Simulation summary

With DFT-LDA, we obtain for Lu-substituted polar orthorhombic ZrO2 with Lu on 6.25% of cation sites and 1.56% of the O sites vacant to compensate it ((001) film at +2% biaxial strain, one quasi-random Zr30Lu2O63 cell, uniform polarization reversal with oxygen crossing the cation planes, through Pbcm) (remark: the same calculation in r2SCAN+rVV10 missed its lab check; real films switch at far lower fields) an intrinsic coercive field from the path's steepest slope (forward) of 15.0 MV/cm and an intrinsic coercive field from the path's steepest slope (backward) of 14.3 MV/cm.
With rev-vdW-DF2//r²SCAN+rVV10, we obtain for the ligand transfer F* + TiBr4 → Br* + TiFBr3, which hands Br to a top Li atom (originally bonded to 5 F) on (100)-oriented LiF surface (1.18 nm² cell) (remark: not checked against measurements) an adsorption energy before reaction (negative if bound) of -0.28 eV and a reaction energy (from the separated reactants to the separated products) of 0.24 eV.